Computed values

| Crystal | System | Functional | Remark | Result |
|---|---|---|---|---|
| freestanding (101)-oriented tetragonal ZrO2 (P42/nmc) thin film with a thickness of 6 cation layers | indices referred to a 3.6 × 3.6 × 5.2 Å cell, clean surfaces, 2 Dy substituting for Zr and 1 O vacancy per 45 Å² surface cell, dopants in the second cation layer from the surface | r²SCAN+rVV10 | not checked against measurements | mean change on doping in the bond vectors of cation layer 1 (counted from the face near the dopants) 0.53 Å; mean change on doping in the bond vectors of cation layer 2 (counted from the face near the dopants) 0.31 Å; mean change on doping in the bond vectors of cation layer 3 (counted from the face near the dopants) 0.10 Å; mean change on doping in the bond vectors of cation layer 4 (counted from the face near the dopants) 0.04 Å; mean change on doping in the bond vectors of cation layer 5 (counted from the face near the dopants) 0.02 Å; mean change on doping in the bond vectors of cation layer 6 (counted from the face near the dopants) 0.01 Å |
| a free-standing (101) film of 6 cation layers cut from tetragonal (P42/nmc) Hf0.5Zr0.5O2 | indexed on a 3.6 × 3.6 × 5.2 Å cell, Hf and Zr in alternate planes, bare, doped with 1 Y for Hf and 1 interstitial H per 45 Å² cell, dopants in the outermost cation layer | r²SCAN+rVV10 | not checked against measurements | mean change on doping in the bond vectors of cation layer 1 (counted from the face near the dopants) 0.23 Å; mean change on doping in the bond vectors of cation layer 2 (counted from the face near the dopants) 0.09 Å; mean change on doping in the bond vectors of cation layer 3 (counted from the face near the dopants) 0.03 Å; mean change on doping in the bond vectors of cation layer 4 (counted from the face near the dopants) 0.01 Å; mean change on doping in the bond vectors of cation layer 5 (counted from the face near the dopants) 0.01 Å; mean change on doping in the bond vectors of cation layer 6 (counted from the face near the dopants) 0.01 Å |
| unsupported (110) slab of rutile TiO2 (space group P42/mnm) containing 6 cation layers | p(2×1), clean surfaces, 1 Zr on Ti sites per 38 Å², dopants one cation layer below the surface | r²SCAN+rVV10 | not checked against measurements | mean change on doping in the bond vectors of cation layer 1 (counted from the face near the dopants) 0.03 Å; mean change on doping in the bond vectors of cation layer 2 (counted from the face near the dopants) 0.08 Å; mean change on doping in the bond vectors of cation layer 3 (counted from the face near the dopants) 0.01 Å; mean change on doping in the bond vectors of cation layer 4 (counted from the face near the dopants) 0.01 Å; mean change on doping in the bond vectors of cation layer 5 (counted from the face near the dopants) 0.00 Å; mean change on doping in the bond vectors of cation layer 6 (counted from the face near the dopants) 0.00 Å |
| unsupported (110) slab of rutile TiO2 (space group P42/mnm) containing 6 cation layers | p(2×1), clean surfaces, 2 Ga on Ti sites plus 1 O vacancy per 38 Å², dopants one cation layer below the surface | r²SCAN+rVV10 | not checked against measurements | mean change on doping in the bond vectors of cation layer 1 (counted from the face near the dopants) 0.09 Å; mean change on doping in the bond vectors of cation layer 2 (counted from the face near the dopants) 0.51 Å; mean change on doping in the bond vectors of cation layer 3 (counted from the face near the dopants) 0.06 Å; mean change on doping in the bond vectors of cation layer 4 (counted from the face near the dopants) 0.02 Å; mean change on doping in the bond vectors of cation layer 5 (counted from the face near the dopants) 0.01 Å; mean change on doping in the bond vectors of cation layer 6 (counted from the face near the dopants) 0.00 Å |
| unsupported (110) slab of rutile GeO2 (space group P42/mnm) containing 6 cation layers | 2×1, no adsorbates, 2 La_Ge + 1 V_O / 36 Å², dopants mid-film | r²SCAN+rVV10 | not checked against measurements | mean change on doping in the bond vectors of cation layer 1 (counted from the surface, mean of both faces) 0.02 Å; mean change on doping in the bond vectors of cation layer 2 (counted from the surface, mean of both faces) 0.12 Å; mean change on doping in the bond vectors of cation layer 3 (counted from the surface, mean of both faces) 0.65 Å |
| unsupported (110) slab of rutile TiO2 (space group P42/mnm) containing 6 cation layers | p(2×1), clean surfaces, 2 Y on Ti sites plus 1 O vacancy per 38 Å², dopants one cation layer below the surface | r²SCAN+rVV10 | not checked against measurements | mean change on doping in the bond vectors of cation layer 1 (counted from the face near the dopants) 0.19 Å; mean change on doping in the bond vectors of cation layer 2 (counted from the face near the dopants) 1.07 Å; mean change on doping in the bond vectors of cation layer 3 (counted from the face near the dopants) 0.22 Å; mean change on doping in the bond vectors of cation layer 4 (counted from the face near the dopants) 0.07 Å; mean change on doping in the bond vectors of cation layer 5 (counted from the face near the dopants) 0.01 Å; mean change on doping in the bond vectors of cation layer 6 (counted from the face near the dopants) 0.01 Å |
| a free-standing (100) film of 6 cation layers cut from polar orthorhombic (Pca21) HfO2 | polar axis c, 1×2 cell, bare, doped with 1 Al for Hf and 1 interstitial H per 51 Å² cell, dopants in the second cation layer | r²SCAN+rVV10 | not checked against measurements; includes a lasting rearrangement of the host | mean change on doping in the bond vectors of cation layer 1 (counted from the face near the dopants) 0.62 Å; mean change on doping in the bond vectors of cation layer 2 (counted from the face near the dopants) 0.31 Å; mean change on doping in the bond vectors of cation layer 3 (counted from the face near the dopants) 0.07 Å; mean change on doping in the bond vectors of cation layer 4 (counted from the face near the dopants) 0.03 Å; mean change on doping in the bond vectors of cation layer 5 (counted from the face near the dopants) 0.02 Å; mean change on doping in the bond vectors of cation layer 6 (counted from the face near the dopants) 0.01 Å |